First-principles data

Within harmonic transition-state theory on r²SCAN+rVV10//rev-vdW-DF2, the reaction Ru(C2H5)Cp(CO)2* → Ru(cyclo[CCHCHCHCH])(C2H5)(CO)2* + H* on Ru(10-15) precovered with 8.9 O per nm² (1.69 nm² cell) (remark: the same calculation in rev-vdW-DF2 missed its lab check on clean surfaces' barriers; the layer rearranges into a higher form than its reference, and a lower one may exist; the layer has a lower arrangement that the search missed; the search may have missed a lower arrangement of the layer; may be too fast, as any rise to the separated fragments isn't counted) is found to have a log10 of the forward rate constant in s⁻¹ (200 °C) of 7.5, a log10 of the forward rate constant in s⁻¹ (300 °C) of 8.6 and a log10 of the forward rate constant in s⁻¹ (400 °C) of 9.3.
The removal of one surface atom as SiF2(g) on initially bare Si(111), with adatoms and rest atoms (2×2), after adsorbing 5.9 HF per nm² (1.53 nm² cell) was studied in RPBE//r²SCAN+rVV10 (remark: not checked against measurements; a rebuilt layer, which a real surface needn't reach; an upper bound), where its removal energy (at the easiest site found, with any ligands taken from the surface) equals 1.59 eV.
Within HISS, O_i near the a-Al2O3/a-In3GaZn2O8 interface (1.5 Å into the amorphous Al2O3 from interface 2, bonded to 2 O at charge +2, bonded to 2 Al + 1 Ga at charge -2) (remark: one site in one model; shallow levels aren't counted; the defect moves or rebonds away from this site; its depth differs with its charge) is found to have a stable charge with the Fermi level at the VBM of amorphous In3GaZn2O8 of 2 e and a stable charge with the Fermi level at the CBM of amorphous In3GaZn2O8 of -2 e.
Within ωB97M-V//r²SCAN+rVV10, the reaction O-H* + La(iPrCp)3 → O-La(iPrCp)2* + iPrCpH (first ligand exchange) on La2O3 (0001) (hexagonal, hydroxylated, 10.0 OH/nm²) (1.20 nm² cell) (remark: r2SCAN+rVV10 missed its lab check on barriers; a higher saddle may lie on the way) is found to have an overall barrier (largest rise from any state to a later one, desorption included) of 1.37 eV.
A Ru atom (bonded to 6 C, and to 4 W of the surface) of intact adsorbed Ru(EtCp)2 on uncovered (110) face of tungsten (coverage 0.88 per nm²) was studied in PBEsol ΔSCF on r²SCAN+rVV10 geometries (remark: not checked against measurements; partly dissociated, with a bond stretched by over 18%; less sure for a transition metal in a compound), where its core-level Ru 3d5/2 binding-energy shift (relative to Ru bonded to 10 C in gaseous Ru(EtCp)2, after adding the adsorbate-free surface's work function) equals -0.57 eV.
Within rev-vdW-DF2//r²SCAN+rVV10, fluorinated m-ZrO2(001) [7.5 bridging F nm⁻², 2.8 O nm⁻² → 2 F each] (1.07 nm² cell) (remark: a rebuilt layer, which a real surface needn't reach) is found to have a shift of the vacuum level from the unmodified surface (against the potential deep in the slab) of 0.89 eV.
Within DD-r²SCAN, a carbon atom occupying a silicon lattice site (C_Si) in β-silicon nitride in #176 (net spin 0 μB at charge -2 and 1 μB at charge -3) (remark: one charge is never the lowest (negative U)) is found to have a transition level above valence band (-2/-3) of 5.80 eV and a transition level below conduction band (-2/-3) of 1.15 eV.
A C atom (in C2H3O2; bonded to 2 O and C) of reacted acetic acid (split into C2H3O2 (on In) and H (on O)) on surface-hydroxylated bixbyite-structured In2O3(111) bearing 3.4 bridge-bonded OH per nm² (coverage 0.56 per nm²) was studied in r²SCAN ΔSCF on r²SCAN+rVV10 geometries (remark: not checked against measurements; other products may be lower; less sure, as electrons probably drifted into a level that the hole pulls down), where its core-level C 1s binding-energy shift (relative to C bonded to 2 O and C in gaseous AcOH) equals -2.21 eV and its final-state (screening) part of the C 1s shift (relative to C bonded to 2 O and C in gaseous AcOH) equals -2.01 eV.
a Ge dangling bond (backed by two Ge and one O) with Sb in place of the Ge near the interface of GeO2 on Ge(001) (0.8 Å into the Ge from interface 1) was studied in HSE (remark: one site in one model; one charge is only metastable; this method missed its lab check), where its transition level above valence band of Ge (+1/0) equals -1.27 eV.
Within r²SCAN, Cu (fcc) sigma-7 (321)[-111] symmetric tilt grain boundary with F solute (one solute atom per 0.96 nm²) (remark: not checked against measurements) is found to have a free-surface segregation energy from a substitutional site in bulk Cu (negative if bound) (solute at its most stable site on either fracture surface) of -2.75 eV.
A Ga atom (bonded to 5 O; to 4 O without the defect; 2.90 Å from the defect) at interstitial H (charge -1; as a hydroxyl; nearest metals Ga at 2.6 Å, In at 2.7 Å, Ga at 2.8 Å, Ga at 2.9 Å and Ga at 3.2 Å) in a-In-Ga-O (cation ratio In:Ga = 1:5) was studied in r²SCAN (remark: such values missed their lab check; a learned potential made the glass; metals trap two of the electrons, and in HSE06 such forms are almost never as stable as charge +1; includes a lasting rearrangement of the glass), where its quadrupole coupling C_Q of ⁷¹Ga equals 18.3 MHz and its field-gradient asymmetry η equals 0.48.
Within r²SCAN+rVV10, iron cluster containing 3 atoms, supported on silver(111) (lowest form found, unreacted with the surface) (remark: this method missed its lab check) is found to have a binding energy per atom against isolated adatoms (positive if bound) of 0.65 eV, an energy to detach one atom as an isolated adatom of 1.49 eV, an energy per atom relative to the bulk metal of 1.82 eV and a binding energy per atom against free atoms (positive if bound) of 3.07 eV.
An O atom (neighbours Ga at 1.96 Å (which has 4 O), Ga at 1.98 Å (4 O), Zn at 1.98 Å (4 O), Zn at 2.24 Å (4 O); 2.81 Å from the defect) at an O vacancy (charge +2; the missing O was bonded to 2 Ga and 2 Zn; nearest metals Zn at 2.1 Å, Ga at 2.5 Å, Zn at 2.5 Å, Ga at 3.3 Å and Ga at 3.3 Å) in a-In–Ga–Zn–O with cation ratio In:Ga:Zn = 1:3:6 was studied in LAK ΔSCF on r²SCAN geometries (remark: not checked against measurements; a learned potential made the glass; includes a lasting rearrangement of the glass; without the cell's charged background, about 0.2 eV higher per unit of positive charge), where its core-level O 1s binding-energy shift (relative to its element's mean in the defect-free film) equals 0.83 eV.
A scandium–aluminum defect pair (Sc_Si–Al_Si) in 4H-silicon carbide in #186 (in its lowest form at each charge) was studied in r²SCAN (remark: the spin is unsure; not checked against measurements), where its transition level above valence band (0/-1) equals 0.16 eV, its pressure coefficient of the transition level's height above the valence band (0/-1) equals 1 meV/GPa and its pressure coefficient of the transition level's depth below the conduction band (0/-1) equals 1 meV/GPa.
Sc on Hf's site next to Ta on Hf's site in monoclinic HfO2 in P21/c (charge -1, spin 1/2, about C1 symmetry, nucleus: Hf with 7 O at 2.04 to 2.24 Å, 3.42 Å from the atom with the most spin) was studied in DD-PBE0 on HSE06 geometries (remark: hardly checked against measurements for such a metal; the isotropic part lacks core polarization), where its isotropic ¹⁷⁷Hf hyperfine coupling a equals 20.6 MHz and its axial ¹⁷⁷Hf hyperfine coupling b (A∥ = a + 2b) equals -0.38 MHz.
interstitial carbon near the interface of SiO2 on Si3N4 (1.3 Å into the amorphous SiO2 from interface 2, bonded to 1 N + 1 O + 1 Si at charge +2, bonded to 1 O + 2 Si at charge -2) was studied in HISS (remark: one site in one model; a metastable level in HSE06; its depth differs with its charge; the same calculation in HSE06 missed its lab check), where its transition level above valence band of amorphous Si3N4 (+2/+1) equals 0.81 eV.